Computed values

formula	symmetry	system	theory	remark	result
gaseous CoCp(vtms)	-	name: (cyclopentadienyl)(vinyltrimethylsilane)cobalt	B2GP-PLYP-D3(BJ)//ωB97X-D3(BJ)	the singlet is spin-contaminated, so the true gap is probably about twice this; spin-contaminated	ΔE(triplet → singlet) excluding zero-point energy 0.35 eV
gas-phase ion-pair formation e⁻ + GeH3(NMe2) → GeH3⁻ + NMe2⁺ (rearranged) + e⁻	-	-	r2SCAN-D4//ωB97X-D3(BJ)	not checked against measurements	0 K thermochemical limit for the reaction 7.14 eV
MoSi₂	I4/mmm, No. 139	point defect Oᵢ, energetically preferred site, O with 2 Si and 2 Mo neighbors, referenced to O₂ gas	RPBE on rescaled r2SCAN geometries	not checked against measurements	energy of solution ΔE_sol (ZPE not included) 1.44 eV; solution energy E_sol with r²SCAN ZPE 1.49 eV
reactant complex for gas-phase abstraction from IrH(CO)₄ by atomic chlorine to give Ir(CO)₄ and HCl	-	total electron spin 1/2	ωB97X-D3(BJ)	-	r(Ir–H) of the scissile bond 1.61 Å; iridium-hydrogen bond order from Mayer analysis for the bond that the reaction breaks 0.78; r(Cl–H) for the bond made in the reaction 2.96 Å; bond order (Mayer) of the Cl–H bond formed on going from reactants to products 0.00
diffusion of the pair of substitutional P and a vacancy on Al sites in bulk θ-CuAl2	-	-	r2SCAN	not checked against measurements	migration energy barrier 0.92 eV
bare GaAs(110)	-	reaction SiH3(NiPr2) → SiH3* + NiPr2* (dissociative adsorption), 1.35 nm² cell	transition-state theory on r2SCAN+rVV10	this method missed its lab check on barriers; a higher saddle may lie on the way	log10 of the rate constant in s⁻¹ from the adsorbed state at 100 °C -5.5; log10 of the rate constant in s⁻¹ from the adsorbed state at 200 °C -1.7; log10 of the rate constant in s⁻¹ from the adsorbed state at 300 °C 0.8; log10 of the rate constant in s⁻¹ from the adsorbed state at 400 °C 2.6
one Br atom on free-standing graphene with a divacancy whose 4 rim atoms are replaced by N and O in turn	-	landing-site geometry	RPBE-D3(0) on r2SCAN+rVV10 geometries	-	magnetic moment from the integrated net spin density 0.91 μB
rutile TiO2	P42/mnm	Ir on Ti's site, net spin 2 μB at charge +3 and 3 μB at charge +2	HSE06	the spin is unsure; depends on the cell's size; the host also self-traps holes; such energies were too low in their lab check	E_abs for hole photoemission to the valence band from q = +3 (vertical) 1.04 eV
wurtzite GaN	P6₃mc, No. 186	(F(N) + V(Ga)) complex, defect charge +1, Cs point symmetry	r2SCAN	the ground state's spin is unsure	mean separation of the defect's fluorine atom from 3 neighbouring gallium atoms 2.083 Å; net μ_spin 2 μB
HfO2	Pca21	In on Hf's site, net spin 1 μB at charge -2 and 0 μB at charge -3	HISS	one charge is never the lowest (negative U); the same atoms are lower as another defect; such values missed their lab check	relaxation energy in charge state -2, from the equilibrium geometry of charge state -3 1.61 eV; Huang–Rhys factor in charge state -2, starting from the geometry of charge state -3 76; effective harmonic phonon energy of the q = -2 potential energy curve in the -2/-3 configuration coordinate diagram 18 meV; relaxation energy in charge state -3, from the equilibrium geometry of charge state -2 1.50 eV; Huang–Rhys factor in charge state -3, starting from the geometry of charge state -2 55; effective harmonic phonon energy of the q = -3 potential energy curve in the -2/-3 configuration coordinate diagram 24 meV
Cl loss from SiH₃Cl* to give SiH₃* and Cl* on the Si-terminated (101̄2) facet of NbSi₂ already carrying 6.5 Br adatoms per nm²	-	surface cell area 1.53 nm²	optB88-vdW//rev-vdW-DF2	the same calculation in rev-vdW-DF2 missed its lab check on clean surfaces' barriers; the surface itself rearranges; only an estimate, as no saddle converged	transition-state energy relative to the adsorbed reactant 1.16 eV; reverse activation barrier from the separately adsorbed products 0.93 eV; transition-state energy relative to the gas-phase reactant 0.78 eV
Pt	Fm-3m	P migration by the interstitial mechanism, under 1 bar of P2, as if the solution stayed dilute and no compound formed	r2SCAN + harmonic transition-state theory	not checked against measurements; run without spin, though r2SCAN would give the crystal moments; the small cell strains the saddle, raising its energy; beyond the dilute limit, so only a formal value	log10 permeability in atoms/(m·s) at 100 °C 8.1; log10 permeability in atoms/(m·s) at 400 °C 12.4
CdSe	P63mc	wurtzite structure, in shear on (0001) along [1-100], other stresses relaxed	r2SCAN	-	strain along the plane normal under 1.4% shear 0.0 %; strain along the plane normal under 3.5% shear 0.0 %; strain along the plane normal under 7% shear 0.0 %; strain along the plane normal under 10.5% shear 0.0 %; strain along the plane normal under 14% shear 0.0 %; strain along the plane normal under 17.5% shear -0.2 %
substitutionally Nb-doped HfS₂ (P-3m1, 4.17% of Hf sites, 6.2×10²⁰ cm⁻³)	-	bulk layered crystal, periodic array of neutral dopants, at the undoped r2SCAN+rVV10 lattice, site symmetry 2/m, no spin-orbit coupling	LAK on r2SCAN+rVV10 geometries	not checked against measurements; another form is close in energy, and other methods may prefer it; other states lie between the host-like edges	calculated energy gap between the highest occupied and lowest unoccupied bands of the doped cell on the k-point mesh 0.528 eV
(0001) face of hexagonal La₂O₃, initially bare, after each of 5.8 O per nm² is replaced by 2 Br	-	1.20 nm² surface cell	HSE06//r2SCAN+rVV10	a rebuilt layer, which a real surface needn't reach	surface-modification-induced change in vacuum level relative to the electrostatic potential at the slab center 1.59 eV
gaseous BCl2(hmds)	-	name: (bis(trimethylsilyl)amino)dichloroborane	ωB97M-V//ωB97X-D3(BJ)	not checked against measurements	adiabatic ionization energy 8.54 eV
ordered In₀.₅Ga₀.₅As	-	In primary knock-on atom (PKA), CuAu-ordered ZB, knock-on atom with 4 As neighbours, 144-atom box at 0 K, recoil direction [-0.52 -0.3 1], 24° off the nearest bond, undeflected path passing 1.1 Å from the As atom 2.4 Å ahead, single 17.2 eV recoil run	r2SCAN molecular dynamics	-	potential energy relative to the perfect crystal at 7.21 fs 0.84 eV; potential energy relative to the perfect crystal at 11.55 fs 2.35 eV; potential energy relative to the perfect crystal at 16.17 fs 4.59 eV; potential energy relative to the perfect crystal at 24.32 fs 5.99 eV; potential energy relative to the perfect crystal at 33.14 fs 3.87 eV; potential energy relative to the perfect crystal at 50.62 fs 4.77 eV
CH₃C(C)NC on Al/Co-terminated CoAl(110) with 2.2 preadsorbed I atoms/nm²	-	surface cell area 0.91 nm²	rev-vdW-DF2	-	d(C_ads–Co_surf), shortest 1.85 Å; d(C_ads–Al_surf), shortest 2.29 Å; largest C-N bond length inside the adsorbate 1.38 Å; d_max(C-C) within the adsorbate 1.49 Å; intramolecular C–H bond length of the adsorbed species 1.10 Å
outward N diffusion at TiSi(210) (Si/Ti termination)	-	axes b < c < a, the most weakly bound atom of an adsorbed layer of 5.1 N atoms/nm² (5 per cell), with the others left on the surface, from its most stable site up to 2.15 Å deep to that on the surface	RPBE on rescaled rev-vdW-DF2 geometries	not checked against measurements	overall ΔE‡ (no ZPE correction) 0.81 eV
Al₃Ru₂	I4/mmm, No. 139	Os₂Al₃-type phase, under pure shear stress on (010) along [100]	r2SCAN	not checked against measurements; approximate; only a few wavevectors were tested	true stress at the onset of the first instability (soft phonon mode) 24.3 GPa; critical engineering shear strain γc for the first lattice instability 22.9 %
pristine Al(111) slab	-	band of the Al-Mo stretch of Mo bonded to four Al, two Cl and O (mixed with the motion of the slab's own bonds; one mode per cell) at the reacting site after the step MoO2Cl2 → MoOCl2* + O*, cell area 1.1 nm²	rev-vdW-DF2	such values missed their lab check in r2SCAN+rVV10; the product may have lower forms; less sure, as it couples to atoms that were held	harmonic normal-mode frequency 295 cm^-1
amorphous In-Zn mixed oxide with a molar In-to-Zn ratio of 2:1	-	Zn atom (neighbours O at 1.83, 1.85 and 2.01 Å; nearest metal In at 2.82 Å; 3.11 Å from the defect) at interstitial H (charge +1; as a hydroxyl; nearest metals Zn at 2.5 Å, In at 2.6 Å, In at 2.7 Å, In at 3.1 Å and Zn at 3.1 Å)	r2SCAN ΔSCF	not checked against measurements; a learned potential made the glass; includes a lasting rearrangement of the glass; without the cell's charged background, about 0.2 eV higher per unit of positive charge	Zn 2p core-level binding energy shift relative to the Zn average in the defect-free film 0.73 eV
rhombohedral Bi2Te3	R-3m	interstitial Pd	HSE06	a lower state may be missing; a further charge may be stable; this method missed its lab check	only stable charge state 0.00 e
a-Al₂O₃ functionalized with OH at 7.2 groups/nm²	-	C atom (bonded to 2 H, C and Si) of intact adsorbed (3-aminopropyl)triethoxysilane, 0.45 nm⁻² coverage	r2SCAN+rVV10	one small patch, and a learned potential made the glass; the surface is metastable, as it has a lower form	internuclear distance of the carbon-hydrogen bond 1.10 Å; bond length d(C-C) 1.54 Å; internuclear distance of the carbon-silicon bond 1.86 Å; vertical distance above the highest heavy atom of the adsorbate-free surface 0.6 Å